Calculated properties

Q: What does r2SCAN+rVV10 with HSE06 band edges give for the KSnAs(10-10) (P6_3mc)/ZnTe(100) (F-43m) heterojunction, lattice match 2?
A: The VBO (KSnAs − ZnTe) is 1.34 eV and the CBO (KSnAs − ZnTe) is 0.165 eV.

Task: estimate the r2SCAN+rVV10 with HSE06 band edges result for P4/nmm SnO(001) on P-3m1 HfS2(0001).
Answer: VBO (SnO − HfS2) 1.17 eV and CBO (SnO − HfS2) -0.430 eV

Task: estimate the r2SCAN+rVV10 with HSE06 band edges result for the RbCl(110) (Fm-3m)/GaAs(110) (F-43m) heterojunction.
Answer: VBO (RbCl − GaAs) -3.17 eV and CBO (RbCl − GaAs) 1.81 eV

Task: estimate the r2SCAN+rVV10 with HSE06 band edges result for Fd-3m MgRh2O4(100) on P42/mnm GeO2(110).
Answer: VBO (MgRh2O4 − GeO2) 1.58 eV and CBO (MgRh2O4 − GeO2) 0.943 eV

Q: What does r2SCAN+rVV10 with HSE06 band edges give for the MnTe(10-12) (P6_3/mmc)/BiOBr(001) (P4/nmm) heterojunction?
A: The VBO (MnTe − BiOBr) is 3.03 eV and the CBO (MnTe − BiOBr) is 1.30 eV.

Task: estimate the r2SCAN+rVV10 with HSE06 band edges result for the ZrO2(100) (Pca2_1)/Cu2ZnGeS4(001) (I-42m) heterojunction.
Answer: VBO (ZrO2 − Cu2ZnGeS4) -3.33 eV and CBO (ZrO2 − Cu2ZnGeS4) 0.511 eV

Task: estimate the r2SCAN+rVV10 with HSE06 band edges result for the RuSe2(100) (Pa-3)/ZnIn2Te4(100) (I-4) heterojunction.
Answer: VBO (RuSe2 − ZnIn2Te4) -0.511 eV and CBO (RuSe2 − ZnIn2Te4) -0.730 eV

Task: estimate the r2SCAN+rVV10 with HSE06 band edges result for the Bi2Se3O10(11-1) (C2/c)/MgF2(100) (P4_2/mnm) heterojunction.
Answer: VBO (Bi2Se3O10 − MgF2) 2.87 eV and CBO (Bi2Se3O10 − MgF2) -2.07 eV

Q: What does r2SCAN+rVV10 with HSE06 band edges give for the InGaN2(010) (Pmc2_1) [wurtzite (10-10)]/Nb2O5(100) (C2/c) heterojunction?
A: The VBO (InGaN2 − Nb2O5) is 1.75 eV and the CBO (InGaN2 − Nb2O5) is -0.760 eV.

Task: estimate the r2SCAN+rVV10 with HSE06 band edges result for the Th2N2Te(101) (I4/mmm)/GaAs(110) (F-43m) heterojunction, lattice match 2.
Answer: VBO (Th2N2Te − GaAs) 0.458 eV and CBO (Th2N2Te − GaAs) 1.20 eV

Task: estimate the r2SCAN+rVV10 with HSE06 band edges result for the GaAs(110) (F-43m)/InP(110) (F-43m) heterojunction.
Answer: VBO (GaAs − InP) 0.407 eV and CBO (GaAs − InP) 0.331 eV
As measured, the interface of InP with GaAs has a conduction band offset of 0.43 eV (in size).

Task: estimate the r2SCAN+rVV10 with HSE06 band edges result for the CuGaS2(101) (I-42d)/SnSe(100) (Pnma) heterojunction.
Answer: VBO (CuGaS2 − SnSe) -0.501 eV and CBO (CuGaS2 − SnSe) 0.700 eV

Q: What does r2SCAN+rVV10 with HSE06 band edges give for the GeTe(110) (Fm-3m)/CuInO2(01-12) (R-3m) heterojunction?
A: The VBO (GeTe − CuInO2) is 1.40 eV and the CBO (GeTe − CuInO2) is -0.00636 eV.

Q: What does r2SCAN+rVV10 with HSE06 band edges give for Cmc21 Cs2Se3(110) on P-3m1 AgScSe2(0001)?
A: The VBO (Cs2Se3 − AgScSe2) is -0.750 eV and the CBO (Cs2Se3 − AgScSe2) is -0.463 eV.

Q: What does r2SCAN+rVV10 with HSE06 band edges give for the BaZrO3(110) (Pm-3m)/Zn3P2(100) (P4_2/nmc) heterojunction, lattice match 2?
A: The VBO (BaZrO3 − Zn3P2) is -3.37 eV and the CBO (BaZrO3 − Zn3P2) is 0.139 eV.

Q: What does r2SCAN+rVV10 with HSE06 band edges give for the Na4OI2(001) (I4/mmm)/Ag2O(100) (Pn-3m) heterojunction?
A: The VBO (Na4OI2 − Ag2O) is -0.683 eV and the CBO (Na4OI2 − Ag2O) is 2.01 eV.

Q: What does r2SCAN+rVV10 with HSE06 band edges give for the RbI(100) (Fm-3m)/CaWO4(001) (I4_1/a) heterojunction?
A: The VBO (RbI − CaWO4) is 2.07 eV and the CBO (RbI − CaWO4) is 1.09 eV.

Task: estimate the r2SCAN+rVV10 with HSE06 band edges result for P42/nmc ZrO2(001) on C2221 Y3TaO7(010), fit 2.
Answer: VBO (ZrO2 − Y3TaO7) -1.75 eV and CBO (ZrO2 − Y3TaO7) -1.12 eV

Q: What does r2SCAN+rVV10 with HSE06 band edges give for the Ge3N4(10-10) (P31c)/CuGaSe2(101) (I-42d) heterojunction?
A: The VBO (Ge3N4 − CuGaSe2) is -1.26 eV and the CBO (Ge3N4 − CuGaSe2) is 1.20 eV.

Q: What does r2SCAN+rVV10 with HSE06 band edges give for the Fe2O3(01-12) (R-3c)/AlPO4(10-10) (P3_121) heterojunction, lattice match 2?
A: The VBO (Fe2O3 − AlPO4) is 4.24 eV and the CBO (Fe2O3 − AlPO4) is -0.160 eV.

Task: estimate the r2SCAN+rVV10 with HSE06 band edges result for the TlI(111) (Cmcm)/Ge(111) (Fd-3m) heterojunction, lattice match 4.
Answer: VBO (TlI − Ge) -1.43 eV and CBO (TlI − Ge) 0.147 eV

Task: estimate the r2SCAN+rVV10 with HSE06 band edges result for the CuCl(110) (F-43m)/ZrO2(110) (Fm-3m) heterojunction, lattice match 2.
Answer: VBO (CuCl − ZrO2) 2.59 eV and CBO (CuCl − ZrO2) -0.0395 eV

Q: What does r2SCAN+rVV10 with HSE06 band edges give for R3m MoS2(0001) on R-3m GeSb2Te4(0001), fit 2?
A: The VBO (MoS2 − GeSb2Te4) is -0.885 eV and the CBO (MoS2 − GeSb2Te4) is 0.298 eV.

Task: estimate the r2SCAN+rVV10 with HSE06 band edges result for the GdInO3(10-10) (P6_3cm)/AlP(100) (F-43m) heterojunction (remark: 4f levels left out).
Answer: VBO (GdInO3 − AlP) -1.94 eV and CBO (GdInO3 − AlP) -0.660 eV